DFT results

## BaSrTa2O6 in Amm2
PBEsol results
remark: doubtful
Fermi-level density of states: 0.253 states/eV per atom